{"formula": "Rb₂LiCuS₂", "sg": "P4̄m2, no. 115", "xc": "r²SCAN", "V/N [A^3/atom]": 22.6}
{"formula": "K₃TaSe₆", "sg": "P1, no. 1", "case": "nonmagnetic calculation", "xc": "r²SCAN", "crystallographic density Dx [g/cm3]": 3.93, "energy of cohesion [eV/atom]": 3.59}
{"formula": "Ta₂Te", "sg": "P4/nmm, no. 129", "xc": "r2SCAN+rVV10", "crystallographic density Dx [g/cm3]": 12.58, "energy of cohesion [eV/atom]": 6.65, "density of states at the Fermi level [per eV per atom]": 0.82}
{"formula": "iron(II) chromate", "sg": "I4₁md, no. 109", "xc": "r2SCAN+U", "crystallographic density Dx [g/cm3]": 4.92, "E_compound − E_competing phases [meV/atom]": 127, "density of states at the Fermi level [per eV per atom]": 0.21}
{"formula": "LiNiVF₇", "sg": "P1̄, no. 2", "xc": "r2SCAN+U", "computed lowest direct bandgap [eV]": 1.53}
{"formula": "Ba4Cu3FeO8", "sg": "P42/mmc", "xc": "r2SCAN+U", "magnetic moment per atom [μB per atom]": 0.00}
{"formula": "Ti3RhPd2Si3", "sg": "Amm2", "xc": "r²SCAN", "magnetic moment per atom [μB per atom]": 0.04}
{"formula": "Cs₃Sb₇", "sg": "R3, no. 146", "xc": "HSEsol", "magnetic moment per atom [μB per atom]": 0.00}